Compound, Symmetry, System, Method, Remark, Result
"SiO2 (amorphous, ordinary density, from bond switching)", -, one Xe atom, rev-vdW-DF2 on r2SCAN+rVV10 geometries, not checked against measurements; the glass is a bond-switching model, "overall permeation barrier along the optimal minimum-energy path (MEP) through the glass, referenced to the isolated gas species (5-cell median) 2.48 eV; migration barrier from the lowest-energy site to the highest saddle point on the most favorable path through the glass, median across 5 simulation cells 2.62 eV"
"Sc,H-codoped t-Hf0.5Zr0.5O2 (P42/nmc) with 3.12% Sc on the cation sublattice and 1.56% H on the anion sublattice", -, "stress-free, one quasi-random Zr16Hf15ScO63H cell", DFT-HSE06, not checked against measurements, computed energy gap (counting any defect levels) 5.62 eV
the reaction N2H4* → NH2NH* + H* on Ru(10-15) precovered with 1.2 dmpd per nm², -, "1.69 nm² cell, dmpd: 2,4-dimethylpentadienyl", optB88-vdW//rev-vdW-DF2, the same calculation in rev-vdW-DF2 missed its lab check on clean surfaces' barriers, "E_TS − E_IS, with the adsorbed reactant as initial state 0.60 eV; reverse activation energy relative to the separately adsorbed products 1.18 eV"
gallium nitride (GaN), -, "nearest-neighbor Mn(Ga)–N(i) pair, in its lowest form at each charge", DFT-r2SCAN, not checked against measurements, "algebraically smallest eigenvalue of P_ij, the elastic dipole tensor, in the 0 charge state (positive if the crystal expands) 8.9 eV; P_2 (q = 0), elastic dipole tensor eigenvalue with P_1 ≤ P_2 ≤ P_3 (positive for expansion) 10.6 eV; maximum eigenvalue of the elastic dipole tensor P_ij for q = 0 (positive = expansive) 21.2 eV"
Ru(chd)(CO)3 adsorbed on Al/Ru-terminated RuAl(110), -, "chd: 1,3-cyclohexadiene", detailed balance with unit sticking on rev-vdW-DF2, this method missed its lab check on binding energies, log10 of the desorption rate constant in s⁻¹ at 200 °C -19.5; log10 of the desorption rate constant in s⁻¹ at 300 °C -12.5; log10 of the desorption rate constant in s⁻¹ at 400 °C -7.6
gas-phase OA reaction Ir(hfac)(CO)2 + HI ⟶ IrH(hfac)I(CO)2, -, hfac: hexafluoroacetylacetonate, ωB97M-V//ωB97X-D3(BJ), -, Eckart transmission coefficient for the highest-energy transition state at 100 °C 1; Eckart transmission coefficient for the highest-energy transition state at 200 °C 1; Eckart transmission coefficient for the highest-energy transition state at 300 °C 1; Eckart transmission coefficient for the highest-energy transition state at 400 °C 1
non-crystalline In–Ga–Zn oxide with [In]:[Ga]:[Zn] = 4:1:1, -, "O atom (bonded to 3 In and 1 Zn; 2.86 Å from the defect) at an O vacancy (charge +2; the missing O was bonded to 2 In and 1 Zn; nearest metals In at 2.3 Å, Zn at 2.4 Å, In at 2.6 Å, Zn at 2.9 Å and In at 3.1 Å)", LAK on r2SCAN geometries, such values missed their lab check; a learned potential made the glass, ¹⁷O C_Q -1.61 MHz
short-circuited Pt(111)/wurtzite AlN(0001)/Pt(111) capacitor, -, "8 cation planes thick, fcc Pt strained to fit the film, abrupt single-domain model, with 1/3 N removed for each outermost cation at its top interface, at the bottom electrode", r2SCAN+rVV10, this method missed its lab check; an electrode reconstructed; includes any change in the interface's bonding, electron barrier change ΔΦ_n upon polarization switching (away from the electrode minus toward it) 0.00 eV; screening length λ_eff 0.000 Å
ordered Mg0.25Zn0.75Se, "P-43m, #215", "Fe(Mg), an ordered alloy, with the pure elements as reservoirs", rev-vdW-DF2 with HSE06 band edges, not checked against measurements, energy of defect formation with the Fermi level at the gap centre 2.67 eV; preferred defect charge q with the electron chemical potential at mid-gap 0.00 e
aqueous-phase reaction in which the ClO⁻ anion oxidizes the Si-H bond of a Si(SiH3)F2-H cluster used to model silicon, -, "3 further explicit waters, etchant at 1 mol/L, multistep oxidation", r2SCAN-D4/SMD//B3LYP-D4, "this method missed its lab check; no saddle was found, so a constrained structure stands in for it", Gibbs free energy change at 25 °C from the separated reactants to transition state 1 (Si-O bond-forming step) 33.9 kJ mol⁻¹
ordered Mg0.5Zn0.5Se, "P-4m2, #115", "Bi(Se), an ordered alloy", DD-RSH-CAM, -, "nearest-neighbor Bi-Se distance (charge state +3) 2.75 Å; Bi off-site displacement, q = +3 1.21 Å; nearest-neighbor Bi-Zn distance (charge state +1) 2.70 Å; Bi off-site displacement, q = +1 0.51 Å; nearest-neighbor Bi-Zn distance (charge state 0) 2.64 Å; Bi off-site displacement, q = 0 0.11 Å"
outward diffusion of P at the Si-terminated PtSi(011) surface, -, "axes b < a < c, 1.3 P atoms/nm², from its most stable site up to 2.37 Å deep to that on the surface", BEEF-vdW + harmonic transition-state theory on rescaled rev-vdW-DF2 geometries and vibrations, "not checked against measurements; metastable, as a structure with a displaced host atom lies over 1 eV lower; the saddle leads to a state with a displaced host atom", log₁₀(k/s⁻¹) at 200 °C 10.7; log₁₀(k/s⁻¹) at 300 °C 11.1; log₁₀(k/s⁻¹) at 400 °C 11.3
clean Si0.75Ge0.25(001)-2×1, -, "band of the antisymmetric P-H stretch of PH2 bonded to Si (one mode per cell) at the reacting site after the step PH3(g) → PH2* + H* (at the two atoms of one dimer (bare Si and bare Si)), 2.4 nm² cell", DFT-PBEsol, not checked against measurements; the product may have lower forms, infrared band strength per cell for out-of-plane polarisation 1.6 km/mol
titanium diboride (TiB2), "P6/mmm, #191", Au(i), DFT-r2SCAN, not checked against measurements; may not be converged with the cell's size; it pushes an atom of B off its site, solution energy of Au relative to bulk Au 11.50 eV
non-crystalline In–Ga–Zn oxide with [In]:[Ga]:[Zn] = 1:3:6, -, "O atom (neighbours Ga at 1.85 Å (which has 4 O), Zn at 1.93 Å (4 O), Zn at 2.03 Å (4 O)), defect-free, quenched sample 8, 1 eV broadening, energy scale calibrated to ZnO's measured peak", r2SCAN with half a core hole, such values missed their lab check; a learned potential made the glass, "O K-edge onset energy (σ = 0.25 Mb) 531.95 eV; O K-edge XAS centroid (528–548 eV) 538.77 eV; E_peak (O K-edge XAS, peak 1 of 3) 534.2 eV; E_peak (O K-edge XAS, 2nd of 3 peaks) 536.5 eV; hν at O K-edge XAS peak 3 of 3 546.8 eV"
amorphous In-Ga-Zn oxide (In:Ga:Zn = 3:2:1), -, "O atom (neighbours Ga at 1.83 Å (which has 3 O), Ga at 1.88 Å (4 O), Zn at 2.01 Å (4 O); 1.74 Å from the defect) at an O vacancy (charge 0; the missing O was bonded to 1 In, 1 Ga and 1 Zn; nearest metals Zn at 2.1 Å, In at 2.3 Å, Ga at 2.5 Å, Ga at 2.6 Å and Zn at 3.2 Å)", DFT-r2SCAN, such values missed their lab check; a learned potential made the glass, ¹⁷O C_Q 4.52 MHz; electric-field-gradient (EFG) asymmetry η 0.33
gas-phase oxygen transfer WCp2 + N2O → WOCp2 + N2, -, -, ωB97M-V//ωB97X-D3(BJ), this method missed its lab check on activation energies; spin-contaminated; strong spin-orbit coupling is left out; a far lower saddle may exist, activation enthalpy at 298 K relative to the separated reactants on the singlet surface 46.7 kJ mol⁻¹
"transition state 2 of the aqueous-phase In(OH)2(H2O)-PH2 + HF reaction (In–P scission, cluster model of InP)", -, "6 further explicit waters, etchant at 1 mol/L, a path on which the metal first binds the new group; at this point: In-F forms and In-O breaks", B3LYP-D4/C-PCM, -, "interatomic distance r(In-P) for the bond to the departing group 2.799 Å; imaginary-mode frequency ν_i (magnitude) 101 cm⁻¹; In-F distance (forming bond) 2.669 Å; ∠(forming bond, bond to LG) 135 degrees"
the reaction Rh(C2H4)2(Cp)* → Rh(cyclo[CCHCHCHCH])(C2H4)2* + H* on Rh(100), -, -, rev-vdW-DF2, "this method missed its lab check; the barrier may be far too high, as the path may not begin at the reactant's lowest pose", transition-state energy referenced to the vapor-phase reactant -2.97 eV
V_Al defect in the interface region of Al2O3 on Al0.25Ga0.75N(0001), -, "6.0 Å into the Al0.25Ga0.75N from interface 1, the Ga face, (0001), of Al0.25Ga0.75N against Al2O3, at a site bonded to 4 N", DFT-HSE06, one site in one model; the defect moves or rebonds away from this site; this method missed its lab check, "E(+4/+3) − E_V, with E_V of Al0.25Ga0.75N 0.16 eV; E_c − E(+4/+3), Al0.25Ga0.75N 3.55 eV; (+4/+3) charge transition level above the a-Al2O3 VBM 0.37 eV; E_C − E_t (+4/+3, a-Al2O3) 5.07 eV; E(+3/0) − E_V, with E_V of Al0.25Ga0.75N 1.09 eV; E_c − E(+3/0), Al0.25Ga0.75N 2.62 eV"
zinc-blende ZnS, F-43m, Bi on S's site, DD-RSH-CAM, "spin-orbit coupling matters here, and is left out; this method missed its lab check", (3+/2+) triple donor level above the valence band 0.45 eV; (3+/2+) triple donor level below the conduction band 3.65 eV; (2+/+) double donor level above the valence band 0.96 eV; (2+/+) double donor level below the conduction band 3.13 eV; (+/0) donor level above the valence band 1.58 eV; (+/0) donor level below the conduction band 2.51 eV
missing oxygen atom near the interface of o-Hf0.5Zr0.5O2(100) on a-Al2O3, -, "4.2 Å into the amorphous Al2O3 from interface 1, at a site bonded to 3 Al", DFT-HSE06, one site in one model; not converged with the cell's size; a lower structure may be missing; this method missed its lab check, "thermodynamic transition level (+2/0) with respect to the valence band maximum of orthorhombic Hf0.5Zr0.5O2 3.72 eV; E_CBM(orthorhombic Hf0.5Zr0.5O2) − ε(+2/0) 1.85 eV; (+2/0) charge transition level above the a-Al2O3 VBM 3.23 eV; E_C − E_t (+2/0, a-Al2O3) 2.20 eV"
a shorted capacitor of polar (Pca21) HfO2 (001) between Al(111) electrodes, -, "8 cation planes thick, fcc Al strained to fit the film, abrupt single-domain model, polarization counted from cubic fluorite", PBEsol with a finer k-mesh on r2SCAN+rVV10 geometries, the same calculation in r2SCAN+rVV10 missed its lab check; the electrode is strained by up to 7.3%; includes any change in the interface's bonding, electron barrier change ΔΦ_n upon polarization switching (away from the electrode minus toward it) -0.19 eV
germanium (Ge), "Fd-3m, #227", "ordered substitutional alloy with P occupying 1/16 of the Ge sites, neutral Ge15P cell of symmetry R3m, in tension along [111], other stresses relaxed", DFT-r2SCAN, -, d_min(Ge–P) at peak stress (neighbor pairs of the unstrained lattice) 2.42 Å; maximum Ge–P bond length at peak stress (bonds as defined in the unstrained crystal) 3.19 Å; shortest interatomic distance d(Ge–Ge) at the highest stress for pairs that were neighbours before straining 2.44 Å; length of the longest original Ge–Ge bond at the stress maximum 2.84 Å
non-crystalline In-Zn oxide of metal composition In:Zn = 1:3, -, "Zn atom (with a share of the trapped electrons; neighbours O at 1.94, 2.08 and 2.11 Å; nearest metal Zn at 2.45 Å; 2.38 Å from the defect) at interstitial H (charge -1; as a hydroxyl; nearest metals Zn at 2.4 Å, Zn at 2.4 Å, Zn at 2.7 Å, Zn at 2.8 Å and Zn at 2.9 Å)", HSE06 on r2SCAN geometries, "such values missed their lab check; a learned potential made the glass; it may ionize in a larger cell; metals trap two of the electrons, and in HSE06 such forms are almost never as stable as charge +1; includes a lasting rearrangement of the glass", ⁶⁷Zn quadrupolar coupling constant C_Q -23.5 MHz; electric-field-gradient (EFG) asymmetry η 0.70
Ge–Ge oxidation by Br2(aq) in the Ge(GeH3)(OH)2-GeH3 cluster model of Ge, -, "3 further explicit waters, etchant at 1 mol/L, one-step oxidation", ωB97M-V/SMD//B3LYP-D4, this method missed its lab check; ωB97M-V's barriers for Ge and SiGe are far above those from measured etch rates, gas-phase electronic contribution to the activation free energy at 25 °C -10.3 kJ mol⁻¹; continuum solvation contribution to ΔG‡ at 25 °C 31.1 kJ mol⁻¹; ZPE correction to the activation free energy at 25 °C 6.2 kJ mol⁻¹; thermal enthalpy component of the free energy barrier at 25 °C -0.1 kJ mol⁻¹; −TΔ‡S (25 °C) 57.2 kJ mol⁻¹
tantalum disilicide (TaSi2), "P6222, #180", palladium interstitial migration, RPBE on r2SCAN geometries, not checked against measurements, energy barrier for migration parallel to [100] 1.35 eV; barrier to long-range 3D migration 1.63 eV; highest saddle-point energy along the Pd diffusion path relative to bulk Pd 4.29 eV
Ga2O3 with an amorphous structure, -, H on metal at an O vacancy holding two H (charge 0), HSE06 on r2SCAN geometries, "such values missed their lab check, which had only other elements; a learned potential made the glass", site-averaged ²H NMR quadrupolar coupling magnitude C_Q (16 sites) 0.080 MHz; minimum magnitude of the ²H quadrupolar coupling constant C_Q over 16 sites 0.052 MHz; maximum magnitude of the ²H quadrupolar coupling constant C_Q over 16 sites 0.108 MHz; standard deviation (1σ) of the magnitude of the ²H quadrupolar coupling constant C_Q over 16 sites 0.015 MHz; site-averaged ²H quadrupolar coupling magnitude abs(C_Q) over 5 sites bonded to 1 Ga 0.079 MHz; site-averaged ²H quadrupolar coupling magnitude abs(C_Q) over 10 sites bonded to 2 Ga 0.082 MHz
monoclinic hafnium oxide, "P21/c, #14", "nearest-neighbor Ba(Hf)–F(O) pair, on the O site with 3 Hf neighbours at a mean 2.08 Å, net spin 1 μB at charge +2 and 0 μB at charge +1", DFT-r2SCAN, "one charge would lose its carrier to a band; the host also self-traps holes; from an extrapolated curve; such barriers missed their lab check, and real ones can be far lower", "classical hole capture barrier at charge +1 from the configuration coordinate diagram 0.30 eV; E_b (Marcus), hole capture, q = +1 0.32 eV"
Si monovacancy near the interface between SiO2 and Si(111), -, "4.7 Å into the Si from interface 2, at a site bonded to 4 Si", DFT-r2SCAN, one site in one model; the same calculation in HSE06 missed its lab check, Fermi energy relative to the Si VBM at which charge states 0 and -1 are equally stable 0.64 eV
non-crystalline In–Ga–Zn oxide with [In]:[Ga]:[Zn] = 2:3:1, -, "O atom (bonded to 1 In, 1 Ga and 1 Zn at 1.84 to 2.07 Å), defect-free, quenched sample 7", r2SCAN with semicore states, such values missed their lab check; a learned potential made the glass, ¹⁷O C_Q 5.49 MHz
vacant In site near the interface of Al2O3 with In-terminated InP(001), -, "3.5 Å into the InP from interface 1, the upper cation-terminated (001) face of InP against Al2O3, at a site bonded to 4 P", DFT-r2SCAN, one site in one model; shallow levels aren't counted; the defect moves or rebonds away from this site, charge state with the lowest formation energy at every Fermi level in the InP gap 1 e